DFT-PBEsol predicts that La<sub>6</sub>LuO<sub>2</sub>Sc [Fm-3m] has a density of states within about 0.2 eV of the Fermi level of 0.848 states/eV per atom. LDA (VWN) predicts that Nb<sub>3</sub>Se<sub>2</sub>Ta [P4mm] (under biaxial strain of +3% in the (001) plane) has a density of states within about 0.2 eV of the Fermi level of 0.563 states/eV per atom. r2SCAN+rVV10 gives Mg<sub>2</sub>N<sub>2</sub>Ni [C2/m] a density of states within about 0.2 eV of the Fermi level of 0.145 states/eV per atom. LDA (VWN) predicts that MnSe<sub>2</sub> (manganese diselenide) [P-3m1] (keeping the MnS<sub>2</sub> lattice) has a density of states within about 0.2 eV of the Fermi level of 0.647 states/eV per atom, a mean Fermi velocity of 3.318 10⁵ m/s, a spin polarisation near the Fermi level of -31.70 % and a largest spin moment on one atom of 2.286 μB. Measurements on unstrained MnSe2 (cubic, Pa-3) find an ordered moment of 5 μB (for Mn, 4.2 K). DFT-r2SCAN gives AlCuIrZn [I-4m2] (keeping the IrCuZnGa lattice) a density of states within about 0.2 eV of the Fermi level of 0.284 states/eV per atom and a mean Fermi velocity of 7.697 10⁵ m/s. DFT (LDA) predicts that Ag4Al [Immm] has a density of states within about 0.2 eV of the Fermi level of 0.252 states/eV per atom. r2SCAN+SOC predicts that CaCu4P2 [R-3m] (on the lattice of CaCu4As2) has a density of states within about 0.2 eV of the Fermi level of 0.155 states/eV per atom. DFT-PBEsol predicts that CN<sub>3</sub>NbW<sub>3</sub> [P-6m2] has a density of states within about 0.2 eV of the Fermi level of 0.345 states/eV per atom, a shear modulus (Hill average) of 241.4 GPa, a Young's modulus (Hill average) of 601.0 GPa, an elastic constant C11 of 718.4 GPa, an elastic constant C12 of 197.5 GPa and an elastic constant C13 of 211.0 GPa. DFT-HSE06 gives C<sub>2</sub>Ge<sub>5</sub>Sn [Cmm2] (at 2 GPa) a density of states within about 0.2 eV of the Fermi level of 0.055 states/eV per atom. DFT-PBEsol gives In<sub>2</sub>IrRh [Pmmm] a density of states within about 0.2 eV of the Fermi level of 0.312 states/eV per atom, a mean Fermi velocity of 6.642 10⁵ m/s, a shear modulus (Hill average) of 63.38 GPa, a Young's modulus (Hill average) of 170.9 GPa, a Drude plasma energy (mean over directions) of 5.334 eV and a resistivity times mean free path, ρλ (mean over directions) of 13.99 10⁻¹⁶ Ω m². DFT-HSE06 predicts that Ca2PtPd [Fm-3m] has a density of states within about 0.2 eV of the Fermi level of 0.232 states/eV per atom and a mean Fermi velocity of 6.987 10⁵ m/s. r2SCAN+SOC predicts that AuPdRhZr [Pmmm] (-1.6% strain applied along the [010] axis) has a density of states within about 0.2 eV of the Fermi level of 0.171 states/eV per atom, a mean Fermi velocity of 3.829 10⁵ m/s, an energy relative to the unstrained cell of 2.303 meV/atom and a uniaxial stress, positive in tension of -2.821 GPa.